DFT results

- Ba$_{2}$SrSb$_{2}$ (P$\bar{3}$m1): r²SCAN (remark: without LO-TO splitting) highest phonon wavenumber at q = 0 (without LO–TO splitting) 119 cm⁻¹